r2SCAN run on an extra Ni atom in amorphous Si2N2O, charge +1, mean over cells' lowest sites (remark: this method missed its lab check; a learned potential made the glass; the guest binds to a flaw of the glass in some cells) finished: minimum interatomic distance to Ni = 1.94 Å
HSE06 run on Hf1 O4 Zr1 (Pc), Si-on-Hf substitution neighboring a W-on-Hf substitution (Si_Hf–W_Hf), polar orthorhombic phase, Hf and Zr in alternate (001) planes, charge +1, spin 1/2, about C1 symmetry, nucleus: O with 1 W at 1.87 Å and 2 Zr at 2.09 to 2.16 Å, 1.87 Å from the atom with the most spin finished: p-projected spin magnetization within the atom's PAW sphere = -0.006 electrons
r2SCAN run on W2N (I41/amd), free-standing 0.55 nm diameter [110] nanowire, 12 atoms per repeat, as W8N4, 300 K, current along the wire (remark: not checked against measurements; partly reconstructed from the ideal cut; magnetic here, unlike the bulk, perhaps spuriously; functionals differ widely on its moments; its moments gain little, and may vanish with more k-points) finished: ballistic electrical conductance for a chemical potential shift of -0.2 eV = 1.10 G₀, ballistic electrical conductance for a chemical potential shift of -0.1 eV = 0.459 G₀, ballistic electrical conductance for a chemical potential shift of +0.1 eV = 0.824 G₀, ballistic electrical conductance for a chemical potential shift of +0.2 eV = 0.698 G₀
RPBE//r2SCAN+rVV10 run on otherwise Cl-terminated Ge(001)-(2×1), reaction SiH3Cl(g) → SiH2Cl* + H* (dissociative adsorption) at the two atoms of one dimer (bare Ge and bare Ge), 2.56 nm² slab cell (remark: r2SCAN+rVV10 missed its lab check on barriers) finished: activation energy with respect to the adsorbed reactant = 0.69 eV, transition-state energy relative to the separated reactants = 0.70 eV, energy barrier of the reverse step = 1.47 eV
ωB97M-V//ωB97X-D3(BJ) run on vapor-phase reaction of Si(CH₃)₄ with SiH₃N(CH₃)₂ to form Si(CH₃)₃(N(CH₃)₂) and SiH₃CH₃ (remark: not checked against measurements) finished: enthalpy of activation at 298 K (singlet pathway, from separated reactants) = 203.9 kJ/mol
ωB97M-V/SMD//B3LYP-D4 run on NH₄⁺-assisted cleavage by F⁻ of the Ge–Si bond in a GeH₂(OH)-SiH₃ cluster representing SiGe in water, 3 additional explicit water molecules, 1 M preassociated etchant, associative pathway (remark: this method missed its lab check; the change with temperature is unreliable; ωB97M-V's barriers for Ge and SiGe are far above those from measured etch rates) finished: maximum Gibbs energy rise from the reactants or any minimum to a later transition state at 80 °C = 144.8 kJ/mol, log10 of the per-bond transition state theory rate in s⁻¹ at 80 °C with 1 M preformed etchant complex = -8.5
binary-encounter-Bethe (BEB) theory on G0W0 levels//ωB97X-D3(BJ) run on gaseous CClBrI2, name: bromochlorodiiodomethane (remark: this method missed its lab check) finished: peak electron-impact TICS = 20.4 Å²
rev-vdW-DF2//r2SCAN+rVV10 run on (001) surface of SnF₄, reaction Sn(NMe3)* + NMe3(g) → Sn(NMe3)2* at a top Sn atom (originally bonded to 6 F), lateral cell area of 1.65 nm² (remark: not checked against measurements; a state may be metastable) finished: reaction energy for uptake of the ligand = 0.23 eV
PBEsol run on otherwise H-covered Si(110), band of the bend of SiH bonded to Ge and two Si (2 modes per cell) beside the reacting site before the step Si2H6(g) → Si2H5* + H* (at two bonded surface atoms (bare Si and bare Ge)), 1.3 nm² cell (remark: not checked against measurements) finished: IR intensity per cell from the dynamic dipole normal to the surface = 0.9 km/mol
HSE06 on r2SCAN+rVV10 geometries run on wurtzite GaN with Mg on 16.7% of the cation sites and Ge on 16.7% of the cation sites, stress-free, one quasi-random Ga32Mg8Ge8N48 cell (remark: this method missed its lab check) finished: calculated electronic band gap (counting any defect levels) = 2.5 eV
optB88-vdW//rev-vdW-DF2 run on SiH₃Cl(ads) → SiH₂Cl(ads) + H(ads) on Si-terminated PtSi(011), axes b < a < c, at an F precoverage of 5.1 nm⁻², simulation cell of 1.58 nm² in the surface plane (remark: the same calculation in rev-vdW-DF2 missed its lab check on clean surfaces' barriers; it binds differently on the clean surface; the top lies below the separated reactants or products) finished: change in transition-state energy from the clean surface, with both energies relative to the gas = 0.09 eV
LAK on r2SCAN geometries run on low-density amorphous InGaZnO₄ (4.75 g/cm³), Zn atom (neighbours O at 1.85, 1.88 and 1.89 Å; nearest metal Zn at 2.73 Å; 2.55 Å from the defect) at an O vacancy with two H 3.0 Å away (charge +1; as H2; the missing O was bonded to 1 Ga and 2 Zn; the metals nearest to the vacant site are Ga at 1.8 Å, Zn at 2.6 Å, Zn at 2.8 Å, In at 3.1 Å and Ga at 3.7 Å) (remark: a learned potential made the glass; the structure isn't a minimum in HSE06; this form is never the stable one in HSE06) finished: integrated s spin density within the atom's PAW sphere = -0.002 electrons, p-projected spin density integrated over the atomic PAW sphere = 0.002 electrons, on-site d spin population (PAW sphere) = 0.009 electrons
r2SCAN+rVV10 run on a rearranged form of amorphous Al2O3 with OH, after replacing 3.6 OH per nm² by Cl, 1.11 nm² cell (remark: a rebuilt layer, which a real surface needn't reach; from a provisional projection; one patch of a glass that a learned potential made) finished: initial-state average ICOHP of the back bonds to O left unbroken, for surface Al that gains 1 added Cl neighbours = -5.59 eV
PBEsol ΔSCF on r2SCAN geometries run on cubic Y₂O₃, Zr-on-Y substitution (Zr_Y), charge -1, on the Y site with 6 O at 2.25 to 2.33 Å, atom: Y with 6 O at 2.24 to 2.45 Å, 3.5 Å from the defect (remark: such values missed their lab check, which had only other elements) finished: Y 3d BE shift referenced to the same crystallographic site in the pristine host = -0.91 eV, ΔEB(Y 3d) relative to the perfect-crystal Y site average = -0.93 eV
r2SCAN run on alpha-quartz GeO₂, Ge monovacancy neighboring H in an interstitial position (V_Ge–Hᵢ), charge -1, C1 symmetry, local vibrational mode: the 2nd highest of 5, a bend or wag of H across its bond to O finished: harmonic wavenumber = 1236 cm^-1, ω_harm (72-site cell, 1 k-point) = 1243 cm^-1, ω_harm (¹⁶O→¹⁸O, one O at 1.02 Å from defect H) = 1232 cm^-1
PBEsol run on isolated Zn adatom on the bare GaN(10-10) surface, non-reacted adsorption configuration (remark: the same calculation in r2SCAN+rVV10 missed its lab check) finished: energy gain on adsorption of an isolated atom, E(slab) + E(free atom) − E(adatom/slab) = 1.03 eV
PBEsol run on polar orthorhombic Hf₀.₅Zr₀.₅O₂ (space group Pca2_1) with 6.25% of the cations replaced by La and 3.12% by W, zero external stress, random alloy modelled by one Zr₁₅Hf₁₄La₂WO₆₄ SQS (remark: not checked against measurements) finished: a = 5.272 Å, lattice constant b = 5.076 Å, c-axis lattice constant = 5.095 Å
r2SCAN run on manganese segregated at the Mo(110)∥TiN(001) coincidence interface, 0.84 nm² of interface per solute atom, surface cell ratio 12:10, relative rotation 26.2°, residual TiN strain -1.9% / -4.1% (remark: not checked against measurements; an idealized interface, with no sites tried inside the TiN; the fracture surfaces are metastable) finished: surface segregation energy, substitutional solute in bulk Mo to the Mo fracture surface, negative if bound = -1.07 eV
r2SCAN+rVV10 run on single-layer SnS₂ stacked on polar single-layer Al₂Se₃ with the α-In₂Se₃ structure, 1×1 top layer, 1×1 polar bottom layer strained to fit, its intrinsic dipole pointing to SnS₂ above its fourfold side (remark: not checked against measurements; rough, as the gap is nearly or fully closed) finished: valence band edge position EV relative to E_vac above the slab (at 0.17 of the path from Γ to M) = -5.185 eV, proportion of the valence-band-edge state localised in layer 1 from the bottom = 100 %, proportion of the valence-band-edge state localised in layer 2 from the bottom = 0.00 %, M-point conduction-band minimum (CBM) measured from the upper-surface vacuum level = -5.181 eV, proportion of the conduction-band-edge state localised in layer 1 from the bottom = 2 %, proportion of the conduction-band-edge state localised in layer 2 from the bottom = 98 %
r2SCAN run on ZrO₂ with the monoclinic P21/c structure, Mg acceptors on 6.25% of the cation sublattice, O-site vacancies (3.12%) providing charge compensation, film constrained in plane to the (001) net of the polar phase, biaxially strained by +2%, own lowest-energy orientation, alloy modeled by one Zr₃₀Mg₂O₆₂ SQS (remark: not checked against measurements) finished: relative energy (polar Pca2_1 film = 0) = -82.6 meV per formula unit
rev-vdW-DF2 run on SiHCH₃* dissociation into CH₃* and SiH* on the Co/Si-terminated CoSi₂(110) surface finished: carbon-silicon distance in the activated complex (bond being broken) = 2.41 Å, imaginary frequency of the transition state (magnitude, rigid slab) = 195 cm^-1, net Bader charge of the adsorbate at the transition state = -0.02 e, ZPE(TS) − ZPE(reactant state) = -0.02 eV
HSE06 ΔSCF on r2SCAN+rVV10 geometries run on SiO₂(101) (α-cristobalite, single SiOH: 4.9 nm⁻²), Ta atom (bonded to 5 I, and to O of the surface) of intact adsorbed TaI5, surface coverage 0.61 nm⁻² (remark: not checked against measurements; less sure for a transition metal in a compound) finished: Ta 4f7/2 chemical shift referenced to the tantalum atom bonded to 5 I in the free TaI₅ molecule = -0.21 eV
PBEsol run on Al2 La1 (Fd-3m), randomly distributed Al_La substitutional defects, La-site fraction 18%, overall site fraction 5.9/100 finished: N(EF) = 0.64 states/(eV atom)
PBE0-D3(BJ)/SMD//B3LYP-D4 with 12 explicit outer waters run on aqueous ionization of [CeF₃(H₂O)₅]⁺ to [CeF₃(OH)(H₂O)₃] and H⁺ accompanied by H₂O loss (remark: the same calculation in ωB97M-V/SMD missed its lab check; the method's mean absolute error on like measurements is 2.2 log units) finished: acidity constant pK_a at 25 °C = 0.6
LDA run on parallel WSi₂N₄ bilayer sliding from AbBcBbA BcCaCcB to AbBcBbA CaAbAaC stacking, out-of-plane pressure of 1 GPa, stacking labeled bottom to top, anions in uppercase (remark: the same calculation in r2SCAN+rVV10 missed its lab check) finished: shear domain wall thickness in the FK model = 6.67 nm
r2SCAN ΔSCF on r2SCAN+rVV10 geometries run on clean wz-ZnO(10-10) surface, surface O atom (bonded to 2 Zn, and to Si of the adsorbate; 0.2 Å above the adsorbate-free surface's top heavy atom) beside reacted SiH2I2 (split into H2ISi (on O and Zn) and I (on Zn)), surface coverage 0.75 nm⁻² (remark: its lab check passed, but had no case like this; other products may be lower) finished: O 1s binding energy (referenced to the vacuum level of the adsorbate-free surface, calibrated to one measured line) = 536.57 eV, O 1s BE shift from the substrate signal = 1.11 eV, initial-state contribution to the substrate-referenced oxygen 1s binding-energy shift = 0.49 eV, core-hole screening contribution to the O 1s BE shift relative to the substrate signal = 0.62 eV
r2SCAN run on Y impurity at the Σ9 (221)[1-10] symmetric tilt grain boundary in face-centered cubic Cu, A = 0.77 nm² per solute (remark: not checked against measurements) finished: surface segregation energy from a substitutional site in bulk Cu, solute left at its as-cleaved site (negative if bound) = -1.63 eV
RPBE on rescaled r2SCAN geometries run on Si2 V1 (P6₂22), migration of the S interstitial, the diffusing sulfur pushes a host silicon atom off its site and takes its place along the way (remark: not checked against measurements; an unconverged hop may be higher; reaching this path from the most stable site may cost more; by separate channels that join only at a higher energy) finished: diffusion barrier in the (001) plane without zero-point correction = 0.29 eV, diffusion barrier in the (001) plane with r2SCAN zero-point correction = 0.28 eV
RPBE//r2SCAN+rVV10 run on uncovered Ta(110) surface, reaction Ti(NMe2)4 → Ti(NMe2)3* + NMe2* (dissociative adsorption), 1.23 nm² slab cell (remark: not checked against measurements; its electronic state is in doubt) finished: adsorption energy before reaction, E(adsorbed) − E(separated) = 0.04 eV, E_rxn (product vs. separated reactants) = 0.39 eV
r2SCAN+rVV10 run on polar orthorhombic (Pca21) HfO2 with Tb on 6.25% of the cation sites and compensating vacancies on 1.56% of the O sites, stress-free, one quasi-random Hf30Tb2O63 cell, uniform polarization reversal with oxygen crossing the cation planes, through Pbcm finished: mean anion displacement relative to the cations = 0.700 Å, effective charge of an anion over its travel = -2.04 e
r2SCAN run on OsAl (Pm-3m), Au migration by the vacancy mechanism, on Os's site, paired with a vacancy of Os (remark: not checked against measurements) finished: solute–vacancy binding enthalpy at 0 K (positive when the pair is bound) = 0.28 eV
HISS run on beta-Si3N4 (P63/m), O on N's site next to interstitial O, on the N site with 3 Si neighbours at a mean 1.74 Å, net spin 1 μB at charge -2 and 0 μB at charge -3 (remark: one charge is never the lowest (negative U)) finished: mass-weighted atomic displacement between the relaxed -2 and -3 charge states = 5.77 amu^½ Å, largest single-atom relaxation between charge states -2 and -3 = 1.07 Å